Computed values

1. Os (P63/mmc), Cr migration by the vacancy mechanism, on Os's site, paired with a vacancy of Os: RPBE on r²SCAN geometries magnetic moment of Cr at the transition state 0 μB
2. titanium monosilicide (Pnma, #62), Cr diffusion by exchange with a vacancy, replacing titanium, paired with a titanium vacancy, with b < c < a: RPBE on r²SCAN geometries magnetic moment of Cr at the transition state 1.84 μB